At the optB88-vdW//r²SCAN+rVV10 level, the reaction O-H* + Ta(NtBu)(NMe2)3 → O-Ta(NtBu)(NMe2)2* + HNMe2 (Ta(NtBu)(NMe2)3 = (tert-butylimido)tris(dimethylamido)tantalum) at a full inhibitor layer of (dimethylamino)trimethylsilane (bound by SiMe3(NMe2) + H* → SiC3H9* + C2H7N; 0.7 per nm²) on methylated amorphous SiO₂ with 2.8 × 10¹⁴ Si-CH₃/cm² and 1.4 × 10¹⁴ OH/cm² (SiOCH model) (1.45 nm² surface unit cell) (remark: not checked against measurements; one patch of a glass that a learned potential made; the slab may have a lower form) shows a ΔE_TS (vs. separated reactants) of -0.68 eV, an activation barrier relative to the adsorbed state of 0.61 eV, a reaction energy to the adsorbed products, relative to the separated reactants of -1.70 eV and a reaction energy including product desorption, relative to the separated reactants of -1.00 eV.

According to rev-vdW-DF2//r²SCAN+rVV10, the reaction O-H* + Ta(NMe2)5 → O-Ta(NMe2)4* + HNMe2 (Ta(NMe2)5 = pentakis(dimethylamido)tantalum) on a-Al₂O₃ (7.2 OH/nm²) (1.11 nm² surface unit cell) (remark: r2SCAN+rVV10 missed its lab check on barriers; one patch of a glass that a learned potential made; other bonds change too; the slab has a lower form) has a ΔE_TS (vs. separated reactants) of -1.03 eV.

According to optB88-vdW//r²SCAN+rVV10, the reaction [C5H14NSi]* + Mo(NtBu)2(NMe2)2 → NMe2* + [C5H14NSi]Mo(NtBu)2(NMe2)* (Mo(NtBu)2(NMe2)2 = bis(tert-butylimido)bis(dimethylamido)molybdenum) at a full inhibitor layer of (dimethylamino)trimethylsilane (bound by SiMe3(NMe2) → SiC5H14N* + ½ H2; 2.0 per nm²) on clean Mo(110) surface (1.54 nm² surface unit cell) (remark: not checked against measurements) has a ΔE_TS (vs. separated reactants) of 0.38 eV, an activation barrier relative to the adsorbed state of 1.62 eV and a reaction energy to the adsorbed products, relative to the separated reactants of -0.95 eV.

According to r²SCAN+rVV10, the reaction HfI4 → HfI3* + I* at a full inhibitor layer of aniline (bound by aniline → C6H6N* + ½ H2; 1.9 per nm²), less one molecule per cell, on clean Ru(0001) surface (1.57 nm² surface unit cell) (remark: not checked against measurements; other bonds change too) has a ΔE_TS (vs. separated reactants) of -5.20 eV, an activation barrier relative to the adsorbed state of 0.07 eV, an E_TS(inhibited) − E_TS(uninhibited), each at its best site of 0.38 eV and a reaction energy to the adsorbed products, relative to the separated reactants of -5.32 eV.